Calculated properties

compound & case & theory & remark & segregation energy from substitutional solution in the TiN bulk (negative when the solute is bound) [eV] \\
\hline
Cu substituting for Ti at the Σ3 (112)[1-10] symmetric tilt grain boundary in rock-salt TiN & Ti substitutional site, 1.0 Å off the boundary plane, 1 solute/0.88 nm² & DFT-r2SCAN & not checked against measurements & -0.73 \\